DFT results

PBEsol on rescaled r²SCAN geometries predicts that B trapped at a vacancy of V in V2N (space group P-31m) (remark: not checked against measurements; the lowest interstitial has a host atom off its site, which may take a high barrier to reach; in the undisturbed crystal it would dissolve less, bind to vacancies more strongly and perhaps move faster) has a log₁₀ cv for 50% B trapping at 100 °C (cv in vacancies per host atom) of -7.5, a log₁₀ cv for 50% B trapping at 400 °C (cv in vacancies per host atom) of -4.6 and a log₁₀ cv for 50% B trapping at 800 °C (cv in vacancies per host atom) of -3.2.
r²SCAN predicts that B bound to the Al vacancy in hexagonal AlV2C (space group P63/mmc) (remark: not checked against measurements) has a log₁₀ cv for 50% B trapping at 100 °C (cv in vacancies per host atom) of -37.3, a log₁₀ cv for 50% B trapping at 400 °C (cv in vacancies per host atom) of -21.4 and a log₁₀ cv for 50% B trapping at 800 °C (cv in vacancies per host atom) of -14.1.